Simulation summary

[ωB97M-V without VV10//ωB97X-D3(BJ)] gaseous Zr(NH2)3, name: triamidozirconium (remark: not checked against measurements): electronic contribution to the mean static polarizability = 12.7 Å3
[ωB97M-V without VV10//ωB97X-D3(BJ)] gaseous RuI4, name: ruthenium tetraiodide (remark: not checked against measurements): electronic contribution to the mean static polarizability = 29.5 Å3